DFT results

Crystal & System & Functional & Remark & Result \\
\hline
the reaction NH* + O* → OH* + N* on Rh(100) & - & r2SCAN+rVV10//rev-vdW-DF2 & not checked against measurements & ΔEr (each adsorbed species calculated separately) 0.21 eV \\
pristine Ta(110) & surface Ta atom (bonded to H and 10 Ta; 0.1 Å above the adsorbate-free surface's top heavy atom) beside reacted AlMe2Cl (split into C2H5Al (on Ta), H (on Ta) and Cl (on Ta)), surface coverage 0.81 nm⁻² & r2SCAN+rVV10 & other products may be lower & d_Ta-H 2.05 Å; minimum bond distance r_min(Ta–Ta) 2.76 Å; largest bond length d(Ta–Ta) 3.35 Å \\
Si(110) covered with hydrogen except at the reacting site & band of the Ge-Cl stretch of Cl bonded to Ge (one mode per cell) at the reacting site before the step Cl* + H* → HCl(g) (at two top atoms that face each other across a trough (Ge-Cl and Ge-H)), cell area 1.3 nm² & PBEsol & - & mean bond distance of the stretching bonds 2.207 Å \\
initially bare 4H-SiC(11-20) slab + 7.5 I nm⁻² & removal of one surface atom as SiI4(g), 1.07 nm² surface cell & r2SCAN+rVV10 & not checked against measurements; an upper bound & energy cost of removal at the easiest site found, with any ligands abstracted from the surface 3.29 eV \\